First-principles data

Task: estimate the PBEsol result for OsWKO6 (space group P312, #149).
Answer: enthalpy of formation -1.65 eV per atom

Q: What does PBEsol give for AlNi4Zr5 (space group P4/m, #83) (+1.6% [110] uniaxial strain)?
A: The density of states within about 0.2 eV of the Fermi energy is 0.703 states/eV per atom, the strain-induced change in total energy is 1.517 meV/atom and the σ (uniaxial, tension positive) is 1.966 GPa.

Q: What does r2SCAN give for NaZn4As3 (space group R-3m)?
A: The calculated minimum direct energy gap is 0.484 eV.

Task: estimate the HISS result for Ni2CuAl (space group P4/mmm).
Answer: density of states within about 0.2 eV of the Fermi energy 0.163 states/eV per atom, average vF 7.209 10⁵ m/s, G_Hill 76.07 GPa, E_VRH 200.1 GPa, elastic modulus C11 264.6 GPa and elastic modulus C12 102.0 GPa